Simulation summary

Formula  Space group  System  Functional  Remark  Result
Sn3GeSe4  Pm  -  r2SCAN+rVV10 and r2SCAN  -  strongest Raman line 134 cm-1; strongest Raman line percent of area 13; strongest Raman line efficiency 20000 ×10⁻⁹ per cm per sr; total Raman efficiency 150000 ×10⁻⁹ per cm per sr; mean electronic permittivity 14.70
Au2Y  #139  -  DFT (r2SCAN)  -  highest phonon energy 24 meV
Ga2Zn3CdAg2S8  #1  negative charge carriers (e⁻)  r2SCAN + SOC  -  Seebeck coefficient at 900 K (doping 1e+18 per cm³) -428 μV/K; Seebeck coefficient at 900 K (doping 1e+19 per cm³) -236 μV/K; Seebeck coefficient at 900 K (doping 1e+20 per cm³) -87 μV/K
indium(III) selenide  #9  holes  r2SCAN + SOC  The undoped crystal's own electrons and holes change the coefficient by 10 μV/K or more up to 10¹⁸ per cm³ at 900 K, and the second set's often at heavier doping and lower temperature too. Those values hang on the gap, and on giving electrons and holes the same relaxation time. r2SCAN usually makes a gap too narrow. HSE06 gives these bands a gap of 1.43 eV  highest power factor over relaxation time (300 K) 7.1 ×10¹⁰ W/(m K² s); highest power factor over relaxation time (600 K) 18 ×10¹⁰ W/(m K² s); highest power factor over relaxation time (900 K) 25 ×10¹⁰ W/(m K² s)
SnRuFeTi  #216  at T = 600 K  DFT (r2SCAN)  -  lattice thermal conductivity 7.8 W/(m K); isotopically pure lattice thermal conductivity 8.2 W/(m K); lattice thermal conductivity in 100 nm grains 6.0 W/(m K); lattice thermal diffusivity 2.8 mm²/s; isochoric heat capacity 2.78 MJ/(m³ K); heat capacity weighted anharmonic linewidth percent of frequency 0.74
Ba2SiTe2Se2  #11  at T = 600 K  r2SCAN+rVV10  -  frequency below which heat is carried in 100 nm grains (50%) 31 cm-1; frequency below which heat is carried in 100 nm grains (90%) 99 cm-1
TaZn2N3  #36  negative charge carriers (e⁻)  HSE06 + SOC  -  highest power factor over relaxation time (with a coefficient of at least 100 microvolt per K, 300 K) 4.3 ×10¹⁰ W/(m K² s); highest power factor over relaxation time (with a coefficient of at least 100 microvolt per K, 600 K) 18 ×10¹⁰ W/(m K² s)
potassium cyanamide  #12  negative charge carriers (e⁻)  HSE06 + SOC  -  Seebeck coefficient at 300 K (doping 1e+18 per cm³) -448 μV/K; Seebeck coefficient at 300 K (doping 1e+19 per cm³) -254 μV/K; Seebeck coefficient at 300 K (doping 1e+20 per cm³) -93 μV/K; Seebeck coefficient at 300 K (doping 1e+21 per cm³) -22 μV/K